CuP2MoSe6 (space group C2/c) / PET-OMat-S (machine-learned potential) (remark: doubtful: it includes the strain energy of another functional's geometry) / total energy with respect to the C2-ordered phase 0.539 meV atom⁻¹
La4PdPt3Si4 (space group No. 1), Cm order / PET-OMat-S (machine-learned potential) / total energy with respect to the C2-ordered phase 0.046 meV atom⁻¹
Y3LuS4Te2 (space group No. 2), P-1 order with 43% unlike pairs / r2SCANh (remark: doubtful: it includes the strain energy of another functional's geometry) / total energy with respect to the C2-ordered phase 0.637 meV atom⁻¹
ordered MgGeP1.5As0.5 (space group No. 5), P1 order with 67% unlike pairs / PET-MAD-S 1.6 (machine-learned potential) / total energy with respect to the C2-ordered phase 0.053 meV atom⁻¹
Cd2Ge2PBi2As (space group P1), P1 order with 67% unlike pairs / DFT (PBEsol) / total energy with respect to the C2-ordered phase -29.39 meV atom⁻¹
CoAlCl6 (space group No. 12) / SevenNet-l3i5 (machine-learned potential) (remark: doubtful: it includes the strain energy of another functional's geometry) / total energy with respect to the C2-ordered phase -3.123 meV atom⁻¹
ordered CdSiP0.5As1.5 (space group No. 5), P1 order with 67% unlike pairs / hybrid DFT (HSE06) (remark: doubtful: it includes the strain energy of another functional's geometry) / total energy with respect to the C2-ordered phase -0.006 meV atom⁻¹
NbWCu2Al4 (space group No. 21), C222 order / hybrid DFT (HSE06) (remark: doubtful: it includes the strain energy of another functional's geometry) / total energy with respect to the C2-ordered phase -1.057 meV atom⁻¹
Hf4TeSe3 (space group Cc), Cc order with 38% unlike pairs / hybrid DFT (HSE06) (remark: doubtful: it includes the strain energy of another functional's geometry) / total energy with respect to the C2-ordered phase -10.52 meV atom⁻¹
ordered ZnGeP0.5As1.5 (space group No. 42) / DFT (PBEsol) / total energy with respect to the C2-ordered phase 23.70 meV atom⁻¹
ordered HgSnAs0.5Sb1.5 (space group No. 8) / PBEsol+D3(BJ) (remark: doubtful: it includes the strain energy of another functional's geometry) / total energy with respect to the C2-ordered phase 25.87 meV atom⁻¹
Cu2CdGeSe2Te2 (space group P1), P1 order with 67% unlike pairs / PET-MAD-S 1.6 (machine-learned potential) / total energy with respect to the C2-ordered phase 16.86 meV atom⁻¹
ordered AgGaS0.5Te1.5 (space group No. 1), P1 order with 58% unlike pairs / hybrid DFT (HSE06) (remark: doubtful: it includes the strain energy of another functional's geometry) / total energy with respect to the C2-ordered phase 57.05 meV atom⁻¹
ordered Hf0.5Zr0.5Ta0.5Nb0.5Sn (space group No. 39) / rev-vdW-DF2 (remark: doubtful: it includes the strain energy of another functional's geometry) / total energy with respect to the C2-ordered phase 0.405 meV atom⁻¹
ordered Hg0.2Zn0.4Cd0.4S0.2Te0.8 (space group No. 1), P1 order with 50% unlike pairs / hybrid DFT (HSE06) / total energy with respect to the C2-ordered phase 10.35 meV atom⁻¹
ordered AgAlS0.5Te1.5 (space group No. 1), P1 order with 50% unlike pairs / DFT (r2SCAN) / total energy with respect to the C2-ordered phase 0.000 meV atom⁻¹
Hf3TaSiGe (space group No. 40) / vdW-DF3-opt2 (remark: doubtful: it includes the strain energy of another functional's geometry) / total energy with respect to the C2-ordered phase -1.007 meV atom⁻¹
MgLi2SiS2Se2 (space group No. 6), Pm order with 58% unlike pairs / DFT (PBEsol) / total energy with respect to the C2-ordered phase 2.818 meV atom⁻¹
ordered Zr0.5Ti0.5N (space group No. 8) / mBEEF (remark: doubtful: it includes the strain energy of another functional's geometry) / total energy with respect to the C2-ordered phase -7.045 meV atom⁻¹
MgCd2Te3 (space group No. 21), C222 order with 27% unlike pairs / hybrid DFT (HSE06) (remark: doubtful: it includes the strain energy of another functional's geometry) / total energy with respect to the C2-ordered phase 0.037 meV atom⁻¹